First-principles data

rhombohedral TiNb3CN3 (space group R3m, #160), (11-20) surface plane, d_slab = 7.7 Å / r²SCAN / density of states within about 0.2 eV of the Fermi level 0.381 states/eV per atom
rhombohedral Fe4Co3 (space group R-3m, #166) / MEAM (force field) / shear modulus (Hill average) 81.54 GPa / Young's modulus (Hill average) 216.2 GPa / elastic constant C11 376.7 GPa / elastic constant C12 146.9 GPa / elastic constant C13 106.6 GPa / elastic constant C33 391.9 GPa
hexagonal ditungsten trinitride, S-for-N substitution (S_N) (3-fold site), 1 in every 24 substituted / LDA / density of states within about 0.4 eV of the Fermi level 0.375 states/eV per atom
tetragonal TiRuAl5 (space group P4/mmm, #123), Nb-for-Ti substitution (Nb_Ti), 1 in every 4 substituted / r²SCAN+SOC / density of states within about 0.4 eV of the Fermi level 0.394 states/eV per atom